First-principles data

Q: What does SevenNet-l3i5 (machine-learned potential) give for TeO3 [R-3c] (+4.5% shear strain between [1-100] and [11-20])?
A: The energy relative to the unstrained cell is 7.558 meV/atom and the shear stress is 4.430 GPa.

Task: estimate the GGA-PBEsol result for orthorhombic As2 Re1 Ti1 [#26].
Answer: density of states within about 0.2 eV of the Fermi level 0.551 states/eV per atom

Task: estimate the r²SCAN result for monoclinic Ge3 Si8 Sn9 [#5] (+1% uniaxial deformation along [001]).
Answer: longest distance from Si to its first shell of neighbours 2.619 Å and mean transverse strain -0.284 %

Q: What does RPA@PBEsol give for tetragonal La1 Mn1 N1 P1 [#129] (non-spin-polarized) (remark: doubtful: it includes the strain energy of another functional's geometry)?
A: The energy relative to the ferromagnetic start is 69.89 meV per Mn atom.

Q: What does LDA give for rhombohedral Hg1 Se1 Te1 Zn1 [#160]?
A: The lowest optical phonon at the zone centre (negative if imaginary) is 28.83 cm⁻¹.

Q: What does AM05 give for rhombohedral C1 Mo1 N1 Ta1 [#166]?
A: The density of states within about 0.2 eV of the Fermi level is 0.391 states/eV per atom.

Task: estimate the HSE result for orthorhombic Bi2 Np1 [#64].
Answer: net magnetic moment 1.3 μB/atom

Q: What does HSE give for tetragonal Co1 Cu1 Ni2 Rh4 [#99] (remark: doubtful)?
A: The volume is 13 Å³/atom.

Q: What does rev-vdW-DF2 give for hexagonal Mo3 Se8 W1 [#187] (under biaxial strain of -3% in the (0001) plane, other dimensions fixed)?
A: The computed band gap is 0.8 eV.

Q: What does LDA give for rhombohedral Hf2 Ir1 Mn3 [#166] (++− spin pattern)?
A: The computed band gap is 0.0 eV.

Q: What does SevenNet-0 (machine-learned potential) give for Cr3Au [Cmmm] (remark: not the ground state)?
A: The volume is 13 Å³/atom.

Task: estimate the MACE-MPA-0 (machine-learned potential) result for cubic Br3 K1 Yb1 [#221].
Answer: lowest optical phonon at the zone centre (negative if imaginary) -52.56 cm⁻¹